First-principles data

DD-PBE0 on r2SCAN geometries gives an extra Y atom in amorphous SiO2 with one OH group to six Si (charge +1, Fermi level at mid-gap, mean over cells' lowest sites) (remark: not checked against measurements; the glass is a bond-switching model) a solution energy (against a free Y atom) of -8.03 eV.
r2SCAN+rVV10 on r2SCAN geometries gives an extra Ca atom in silicon-rich hydrogenated amorphous silicon nitride (SiN:H) with 13% H (charge 0, mean over cells' lowest sites) (remark: not checked against measurements; the glass is a bond-switching model) a solution energy (against bulk Ca) of -1.31 eV and a solution energy (against a free Ca atom) of -3.54 eV.
r2SCAN+rVV10 on rescaled r2SCAN geometries predicts that interstitial O in ZrSi2 (Cmcm) (most stable site, O next to 1 Si and 1 Zr, O taken from H2O with release of H2) (remark: not checked against measurements) has a solution energy (without zero-point energy) of 0.97 eV and a solution energy (with zero-point energy from r2SCAN) of 0.75 eV.
DD-PBE0 on r2SCAN geometries gives interstitial Mo in a-SiN:H with 20 at.% H (charge 0, mean over cells' lowest sites) (remark: not checked against measurements; the glass is a bond-switching model; the glass settled further in some cells; this method may prefer other sites) a solution energy (against a free Mo atom) of -2.61 eV.